Mg2CuInS4 in I-42m, No. 121, point defect Bi_S, 1 of 16 replaced | r2SCAN | cell spin magnetic moment 1 Bohr magnetons | max. atomic spin moment m_s 0.222 Bohr magnetons
Ga6AlAsSb6 in Imm2, No. 44 | TASK | calculated largest E_g near the Fermi energy 1.005 eV | calculated E_LUMO − E_HOMO 1.005 eV
CsClF6 in R-3, No. 148 | PBEsol | volume per atom 17.7 Å3/atom
RhNiAl2 in Fm-3m, (110) surface, 4.1 Å film | HSE06 | workfunction 4.82 eV
LaTa2Ir2 in I4/mmm, No. 139, point defect V_La⁰, 25-atom supercell | r²SCAN+SOC | electronic density of states near the Fermi level (within about 0.4 eV) 0.615 states/eV per atom
Y3Cu4Zn2 in C2/m, (110) surface, 11.6 Å film | HSEsol | calculated E_g 0.00 eV
CdZn5S4Te2 in P3m1, As substituting for S (site 4 of 4), 1 in 16 | HSE06 (remark: doubtful: it includes the strain energy of another functional's geometry) | substitution energy 2.40 eV
Nb3MoS7Se in R3m, No. 160, point defect V_Nb⁰ (site 3 of 3), 36-atom supercell | optB88-vdW | electronic density of states near the Fermi level (within about 0.4 eV) 0.474 states/eV per atom